formula  space group  system  theory  result
tetragonal Cu2InBi  P4mm  on the lattice of Ni2InBi  PBEsol  computed band gap Eg 0.00 eV
tetragonal YTi2As3  I4/mmm  on the lattice of YSc2As3  PBEsol  electronic DOS in a window of about ±0.2 eV centered on the Fermi energy 0.870 states/eV per atom
tetragonal Cd5S2Se3  I4/mmm  -1.2% uniaxial strain along [001]  HSE06  computed smallest direct gap 1.400 eV
orthorhombic Nb2WMoSe8  Pmm2  +2.25% uniaxial strain along [100]  r2SCAN+D3(BJ)  electronic DOS in a window of about ±0.4 eV centered on the Fermi energy 0.398 states/eV per atom; strain energy per atom 4.467 meV/atom; uniaxial stress (+ tensile, − compressive) 3.173 GPa